First-principles data

Within r²SCAN+rVV10 on rescaled rev-vdW-DF2 geometries, one Zn-for-Si substitution 1.9 Å deep in NbSi2(10-12) with Si termination (remark: the same calculation in rev-vdW-DF2 missed its lab check on pure metals) is found to have a Zn_Si defect formation energy with chemical potentials from solid Zn and solid Si of 1.38 eV and an E_seg (vs. equivalent site 4.1 Å deep, negative when this site is preferred) of 0.24 eV. Within rev-vdW-DF2, the F_Si defect 5.0 Å beneath the Ni/Si-terminated (010) surface of NiSi (unit cell with b < a < c) (remark: this method missed its lab check on pure metals) is found to have a F_Si defect formation energy with chemical potentials fixed by gas-phase HF minus ½ H2 for F and the elemental solid for Si of 2.71 eV. Within rev-vdW-DF2, a single Sb dopant replacing a host atom 1.5 Å under the W(100) surface (remark: this method missed its lab check on pure metals) is found to have a substitutional incorporation energy (Sb source: gaseous SbH3 minus 3/2 H2, W sink: crystalline W) of 0.29 eV and an E_seg (vs. equivalent site 4.6 Å deep, negative when this site is preferred) of -0.78 eV. a single Ti dopant replacing a host atom 3.7 Å under the Rh(100) surface was studied in BEEF-vdW on rescaled rev-vdW-DF2 geometries (remark: the same calculation in rev-vdW-DF2 missed its lab check on pure metals), where its Ti_Rh defect formation energy with chemical potentials from solid Ti and solid Rh equals -2.19 eV. Zn in place of one Mo atom in the top plane of the stepped Mo(321) surface was studied in rev-vdW-DF2 (remark: this method missed its lab check on pure metals), where its Zn_Mo defect formation energy with chemical potentials from solid Zn and solid Mo equals -0.89 eV and its E_seg (vs. equivalent site 4.0 Å deep, negative when this site is preferred) equals -1.44 eV. S_Si in MoSi2(112) (tetragonal phase, Si termination, depth 2.5 Å) was studied in RPBE on rescaled rev-vdW-DF2 geometries (remark: the same calculation in rev-vdW-DF2 missed its lab check on pure metals), where its substitutional formation energy E_f (μ_S from gaseous H2S minus H2, μ_Si from bulk solid Si) equals 1.39 eV and its E_seg (vs. equivalent site 4.4 Å deep, negative when this site is preferred) equals -0.05 eV. B in place of one Si atom 1.9 Å below the Si-terminated TaSi2(10-12) surface (B relaxes off the site) was studied in r²SCAN+rVV10 on rescaled rev-vdW-DF2 geometries (remark: the same calculation in rev-vdW-DF2 missed its lab check on pure metals), where its substitutional incorporation energy (B source: gaseous BH3 minus 3/2 H2, Si sink: crystalline Si) equals 0.39 eV and its E_seg (vs. equivalent site 4.2 Å deep, negative when this site is preferred) equals -0.16 eV. Within r²SCAN+rVV10 on rescaled rev-vdW-DF2 geometries, Pt_Ti defect at a depth of 1.0 Å in Si-terminated C49-TiSi2(021) (axes a < c < b) (remark: the same calculation in rev-vdW-DF2 missed its lab check on pure metals; the real surface would probably be partly covered by its own adatoms) is found to have a Pt_Ti defect formation energy with chemical potentials from solid Pt and solid Ti of 0.85 eV and an E_seg (vs. equivalent site 4.5 Å deep, negative when this site is preferred) of -1.74 eV. a single C dopant replacing a host atom 4.4 Å under the Ru(10-11) surface (C shifts off the site during geometry optimization) was studied in rev-vdW-DF2 (remark: this method missed its lab check on pure metals), where its substitution energy E_subst with CH4 gas minus 2 H2 as the C source and solid Ru as the Ru sink equals 4.54 eV. Within rev-vdW-DF2, substitutional Ru on the Rh site 0.5 Å below the Si-terminated (011) surface of MnP-type RhSi (unit cell with b < a < c) (remark: this method missed its lab check on pure metals) is found to have a Ru_Rh defect formation energy with chemical potentials from solid Ru and solid Rh of 0.88 eV and an E_seg (vs. equivalent site 3.3 Å deep, negative when this site is preferred) of 0.27 eV. Within rev-vdW-DF2, Ti in place of one Si atom 4.5 Å below the Si-terminated CoSi2(111) surface (remark: this method missed its lab check on pure metals; the thin clean slab is slightly more stable with its upper planes slid) is found to have a Ti_Si defect formation energy with chemical potentials from solid Ti and solid Si of -0.21 eV and an E_seg (vs. equivalent site 6.1 Å deep, negative when this site is preferred) of 0.03 eV. Within rev-vdW-DF2, one Cu-for-Si substitution 3.1 Å deep in PtSi(011) with Si termination (unit cell with b < a < c) (remark: this method missed its lab check on pure metals) is found to have a Cu_Si defect formation energy with chemical potentials from solid Cu and solid Si of 0.72 eV and an E_seg (vs. equivalent site 5.1 Å deep, negative when this site is preferred) of 0.17 eV.